Computed values

[LDA] Zr2TiMoSe8 (space group C2/m), sheet, 2 layers: DOS within ~0.2 eV of EF = 0.535 states/eV per atom
[HSE] Mg2TiIn3S8 (space group R-3m), neutral V_{S} (next to 3 In and 1 Mg), 28-atom host supercell: theoretical highest occupied to lowest unoccupied eigenvalue gap = 1.619 eV, total magnetic moment per cell = 2 μB, largest on-site spin moment = 0.863 μB
[PET-OMat-S (machine-learned potential)] Ir4Ag2Rh (space group Cmcm): average volume per atom = 15 A^3/atom
[GGA-PBEsol] Ba2La4Sb3O2 (space group I4/mmm): C33 = 86.09 GPa, C44 = 23.10 GPa, polycrystalline Poisson's ratio ν (Hill average) = 0.277, longitudinal sound speed in the polycrystalline material = 3.858 km s⁻¹, shear sound speed (polycrystalline) = 2.144 km s⁻¹, Debye temperature ΘD from the average sound velocity = 230.1 K
[PET-MAD-S 1.6 (machine-learned potential)] Cs2Rb2OAt2 (space group I4/mmm), (100) surface, 8.5 Å film: specific surface energy = 0.2 J m-2
[r²SCAN-L] VCrB2 (space group Amm2), W_{V}, site fraction 1/7: DOS within ~0.4 eV of EF = 0.550 states/eV per atom
[GLLB-SC] SnWMoS6 (space group Cm), 2D sheet, 2-layer: theoretical minimum direct band gap = 0.913 eV
[r²SCAN+rVV10] VRuNiGa (space group I-4m2): theoretical band gap = 0.0 eV
[optPBE-vdW] Zr2SnPtSe8 (space group P3m1), As substituting for Se (site 3 of 8), 1 in 32: theoretical highest occupied to lowest unoccupied eigenvalue gap = 0.000 eV
[rVV10] Nb2WS6 (space group C2/m), 2D sheet, 2-layer: vacuum work function = 5.7 eV
[r²SCAN] TiCu2Ga (space group Fm-3m), (110) slab, 8.4 Å thick: mean distance to the closest neighbouring atom = 2.569 Å, height difference between the highest and lowest nuclei in the film = 6.371 Å, shortest interatomic distance d_min = 2.556 Å
[r²SCAN] Fe2CoPt3 (space group Cmmm), (010) slab, 11.4 Å thick: vacuum work function = 4.8 eV